First-principles data

With DFT (PBEsol), we obtain for TaNiCu2 [P4mm] a Debye temperature from elastic constants of 308.8 K. Calculations on TaRuFeZn [F-43m] with DFT (PBEsol) yield a Debye temperature from elastic constants of 383.5 K. Calculations on Ti2RuZn [P4/mmm] with rev-vdW-DF2 yield a Debye temperature from elastic constants of 435.0 K. Calculations on MoGeO2 [C2/m] with DFT-LDA yield a Debye temperature from elastic constants of 510.3 K. Calculations on In4NPAs2 [P-42m] with HSE12s yield a Debye temperature from elastic constants of 286.5 K. Calculations on CsMgAs [P4/nmm] with BEEF-vdW yield a Debye temperature from elastic constants of 190.4 K. With SOGGA11, we obtain for MgHgS2 [Pmc21] a Debye temperature from elastic constants of 214.1 K. With DFT (PBEsol), we obtain for Sb2ZrO5 [Cmc21] a Debye temperature from elastic constants of 326.0 K.